gaseous Hf(NMe2)3(NEtMe)⁺, doublet, cation of: tris(dimethylamido)(ethylmethylamido)hafnium by ωB97X-D3(BJ) -> highest sum of Hirshfeld atomic spin populations over one dimethylamido ligand 0.05, integrated Hirshfeld spin density on the ethylmethylamido ligand 0.93